## CaC2-type yttrium dicarbide, S_C, 3.12% S-doped
DFT-r2SCAN results
density of states within about 0.4 eV of the Fermi level: 0.252 states/eV per atom

## orthorhombic Hf3CoGe2 [Pnma, #62]
HSEsol results
calculated band gap: 0.00 eV

## cubic ScNi4Cu [F-43m, #216], V_Sc (q = 0), calculated in a cell of 24 atoms
DFT-r2SCAN results
density of states within about 0.4 eV of the Fermi level: 0.973 states/eV per atom

## tetragonal SrPd2GeP [I4mm, #107], P_Pd (q = 0), calculated in a cell of 25 atoms
DFT-r2SCAN results
density of states within about 0.4 eV of the Fermi level: 0.383 states/eV per atom

## SrAu2Al2, (100) surface slab, ~9 Å thick, indexed on the ordered crystal's axes, outermost Al replaced by Ge
DFT-HSE06 results
work function: 4.01 eV

## tetragonal Sc2Cu2Sn [P4/mbm, #127], (1 0 0) face, 10.6 Å thick film
DFT-PBEsol results
surface energy: 1.59 J/m²

## trigonal In2TeSe [P-3m1, #164], two-dimensional (2D) nanosheet, 2 layers thick
r²SCAN+rVV10 results
electron effective mass: 0.16 electron masses

## chalcopyrite copper gallium sulfide
WC results
calculated widest gap near the Fermi level: 0.987 eV
calculated gap between filled and empty levels: 0.987 eV
experiment: band gap = 2.5 eV (chalcopyrite, 298 K, direct)

## cubic Hf3ZrCo4Ni4In4 [P-43m, #215]
r²SCAN+rVV10 results
remark: doubtful: it includes the strain energy of another functional's geometry
formation energy: -0.40 eV per atom

## tetragonal CaY2GaO [P4/mmm, #123]
DFT-r2SCAN results
elastic constant C33: 147.6 GPa
elastic constant C44: 55.13 GPa
Poisson's ratio (Hill average): 0.209
longitudinal speed of sound in a polycrystal: 5.691 km/s
transverse speed of sound in a polycrystal: 3.450 km/s
elastic Debye temperature: 413.1 K

## Ge3Te4 [R-3m], sheet, 1 layer
r²SCAN+rVV10 results
mean distance to the nearest neighbour: 2.810 Å
height between the outermost atoms: 10.61 Å
lattice constant a: 3.997 Å

## monoclinic Ag3PdZn2Si4 [C2, #5]
DFT-PBEsol results
formation energy: 0.05 eV per atom